Simulation summary

| Formula | System | Theory | Result |
|---|---|---|---|
| reaction of In(CH3)Cl2 with HCl to form InCl3 and CH4 in the gas phase | - | ωB97X-D3(BJ) | In-Cl distance (new bond in the first product) 2.28 Å; In-Cl Mayer bond order (new bond in the first product) 1.06; Hirshfeld charge on the In in the first product 0.67 e; H-C distance (new bond in the second product) 1.10 Å; H-C Mayer bond order (new bond in the second product) 1.00 |
| product complex for the gas-phase ligand-exchange reaction InCl3 + GeH4 → InHCl2 + GeH3Cl | singlet | ωB97X-D3(BJ) | In-Cl distance (bond that the reaction breaks) 2.67 Å; In-Cl Mayer bond order (bond that the reaction breaks) 0.32; Ge-H distance (bond that the reaction breaks) 5.10 Å; Ge-H Mayer bond order (bond that the reaction breaks) 0.00; In-H distance (bond that the reaction forms) 1.69 Å; In-H Mayer bond order (bond that the reaction forms) 0.95 |